First-principles data

Compound; Case; Theory; ⁶⁹Ga nuclear quadrupole coupling eQV_zz/h [MHz]; Spin-up minus spin-down electron count in the atom's Voronoi cell [electrons]
GaN; Mn_Ga-Hᵢ pair, charge +1, spin 2, about Cs symmetry, nucleus: Ga with 4 N at 1.91 to 1.99 Å and 1 Mn at 2.72 Å, 2.72 Å from the atom with the most spin, mean of 2 alike; PBEsol on HSE06 geometries; -19.9; 0.011